r2SCAN with HSE06's shift gives amorphous Sn37Al30Ga20Zn13 oxide (remark: a learned potential made the glass) a refractive index (633 nm) of 1.924.
r2SCAN with HSE06's shift gives amorphous Zn52In28Mg20 oxide (remark: a learned potential made the glass) a refractive index (633 nm) of 2.037.
r2SCAN with HSE06's shift predicts that glassy 82.5SnO2-5.8In2O3-11.6MgO (mol%) (remark: a learned potential made the glass) has a refractive index (633 nm) of 2.063.
r2SCAN with HSE06's shift gives glassy 23.5In2O3-43.2SnO2-33.3ZnO (mol%) (remark: a learned potential made the glass) a refractive index (633 nm) of 2.116.